First-principles data

SiH$_{2}$I$_{2}$ on O-precovered Ru(0001) (quarter monolayer, hcp hollows, 2×2 periodicity), not dissociated, surface concentration 0.99E14 cm-2 | r2SCAN+rVV10 (remark: at best metastable, as a reacted form is lower in r2SCAN+rVV10) | shortest bond length between an I atom of the adsorbate and an Ru atom of the surface: 2.68 Å | shortest bond length between an Si atom of the adsorbate and an O atom of the surface: 1.81 Å | largest Δd(I-Si) on adsorption: 0.318 Å | largest Δd(Si-H) on adsorption: 0.008 Å
atomic I adsorbed on Ru/Si-terminated CsCl-type RuSi(110) | rev-vdW-DF2 | closest I(ads)–Ru(surf) contact: 2.83 Å
SiH$_{2}$I$_{2}$ adsorbed on a bare RuAl(110) slab, not dissociated, surface concentration 1.00E14 cm-2 | vdW-DF2 (remark: at best metastable, as a reacted form is lower in r2SCAN+rVV10) | shortest bond length between an I atom of the adsorbate and an Ru atom of the surface: 2.95 Å